Computed values

Calculations on monolayer boron phosphide on a polar monolayer of CuInP2Se6 (2×2 on 1×1 cells, the polar layer strained to fit, the polar layer's dipole away from boron phosphide, which lies on its side without the Cu) with rev-vdW-DF2 (remark: not checked against measurements) yield a valence band offset (boron phosphide's edge minus the polar layer's) of 0.398 eV, a valence band edge of boron phosphide relative to the vacuum below the polar layer of -5.132 eV, a conduction band offset (boron phosphide's edge minus the polar layer's) of 0.456 eV and a conduction band edge of boron phosphide relative to the vacuum below the polar layer of -4.201 eV.

With optB86b-vdW, we obtain for a heterostructure of monolayer WSe2 on polar monolayer CuBiP2Se6 (cells: 2×2 on 1×1, strained to fit: polar layer, polar-layer dipole: away from WSe2, contact side: Cu-free) (remark: not checked against measurements) a valence band offset (WSe2's edge minus the polar layer's) of 0.666 eV and a valence band edge of WSe2 relative to the vacuum below the polar layer of -4.977 eV.